Simulation summary

crystal; space group; functional; remark; maximum zone-center phonon frequency (no LO-TO splitting) [1/cm]
ordered Hf0.25Zr0.25Ti0.5N; Pmmm; r2SCAN meta-GGA; without LO-TO splitting; 617
KScTi2O6; P4/mmm; GGA-PBEsol; without LO-TO splitting; 839